## hafnium silicate (HfSiO4), migration of the F_O–V_O pair, zircon-type, q=+1
RPA+ on r²SCAN's orbitals results
remark: this method missed its lab check
barrier to long-range migration in 3D: 4.36 eV

## gallium antimonide (GaSb), P_i diffusion, zinc-blende, q=+1
RPA+ on r²SCAN's orbitals results
remark: r2SCAN's gap at that k-point is only 0.34 eV in one structure, and the RPA is unsure at small gaps
barrier to long-range migration in 3D: 0.62 eV

## Ba2UO2(PO4)2 (100) surface (#12), outermost layer O, subsurface Ba
r²SCAN results
E_SS − E_V (filled surface states): 0.35 eV
mean of the two principal surface stresses (tension positive): 0.3 N/m

## BiSb2Te4 (01-12) surface (#166), outermost layer Te, subsurface Te and Sb
r²SCAN+rVV10 results
E_surf: 0.36 J/m2

## Nb2CP (#194), neutral P monovacancy, P-rich chemical potentials
r²SCAN results
energy of formation: 2.50 eV

## palladium mercury selenide Pd5HgSe (#123), (101) slab, outermost layer a half layer of Pd, subsurface Pd and Pd
r²SCAN results
electron work function: 4.54 eV

## zincblende aluminum arsenide (#216), complex of an Al monovacancy and C on the As site
HSE results
remark: C_As–v_Al(0) can rearrange into a lower defect; C_As–v_Al can rearrange into a lower defect; shallow levels aren't counted
most positive stable charge state: 0 e

## intermetallic CaAgBi (#186), Bi monovacancy
r²SCAN+rVV10 with HSE06 band edges results
remark: further charges may be stable
no. of unpaired electrons for defect charge 0: 1

## osmium tetrabromide (OsBr4) (#61), (010) slab, outermost layer a half layer of Br, subsurface a half layer of Br and Os, from the bulk band edges
r²SCAN+rVV10 results
electron affinity χ: 5.86 eV

## scandium oxide Sc5O2 (#15)
r²SCAN results
formation energy per atom: -1.79 eV/atom

## germanium (Ge) (#227), Cl_i diffusion, diamond-cubic, q=+1
HSE results
E_mig for 3D diffusion: 1.89 eV

## gallium aluminum phosphide GaAlP2 (#160)
r²SCAN with HSE06 band edges results
Fermi-level limit for hole doping measured upward from the top of the valence band: -0.30 eV
E_C − E_F at the n-type dopability limit: -0.45 eV

## Li3BN2 (P21/c), C on N's site, site 4e at 0.07 0.56 0.78
r²SCAN with HSE06 band edges results
PL FWHM (300 K, electron capture, initial charge 0): 0.63 eV

## MgP2O6 (C2/c), S on O's site, site 8f at 0.08 0.11 0.15
r²SCAN with HSE06 band edges results
remark: further charges may be stable
(0/+) CTL above the VBM: 0.93 eV
(0/+) CTL below the CBM: 6.81 eV

## LaPd2Ga2 (P4/nmm), (001) surface, ending in Ga over 2 Pd
r²SCAN results
electron work function: 4.47 eV

## SmMo6S8 (R-3), (01-12) surface, ending in half a plane of S over Mo
r²SCAN results
outward relaxation of surface S atoms relative to the slab center: 0.07 angstrom

## c-indium oxide, H interstitial, growth conditions giving the lowest defect formation energy
r²SCAN with HSE06 band edges results
formation energy ΔE_f with the Fermi level at the center of the bandgap: -0.50 eV

## intermetallic Y3Ag2Al7 (#166), Ru at infinite dilution
r²SCAN results
remark: it replaces Al
ΔH_sol at saturation: 0.60 eV
misfit volume ΔV: -4.4 Å³ per solute atom

## NaZr2AsTe2 (01-12) surface (#166), outermost layer Te, subsurface Zr
r²SCAN+rVV10 results
outward relaxation of surface Te atoms relative to the slab center: 0.21 angstrom

## K3Ta2AsS11 (010) surface (#9), outermost layer S, subsurface 2 K, from the bulk band edges
r²SCAN results
ionization energy: 5.05 eV

## intermetallic Sr2Ag3Au (20-1) surface (#8), outermost layer Ag, subsurface SrAg and, on the other side, outermost layer Au, subsurface SrAg
r²SCAN results
average surface energy of the two slab faces: 0.65 J/m2
mean surface stress (f_xx + f_yy)/2 (tension positive): 0.2 N/m

## chalcopyrite magnesium germanium phosphide, interstitial P, growth conditions giving the lowest defect formation energy
r²SCAN with HSE06 band edges results
formation energy ΔE_f with the Fermi level at the center of the bandgap: 2.51 eV

## rocksalt lanthanum phosphide, Zr on the La site, growth conditions giving the lowest defect formation energy
r²SCAN+rVV10 with HSE06 band edges results
E_form at the VBM (q = +1): 0.16 eV
E_form at the VBM (q = 0): 0.29 eV

## BaTeS3 (#62), P on the S site, position 8d, fractional coordinates 0.12, 0.51, 0.84, growth limit with the lowest E_form for this defect
r²SCAN+rVV10 with HSE06 band edges results
E_form at the VBM (q = +3): 0.60 eV
E_form at the VBM (q = +2): 1.43 eV
E_form at the VBM (q = +1): 2.43 eV
E_form at the VBM (q = 0): 3.47 eV
E_form at the VBM (q = -1): 4.89 eV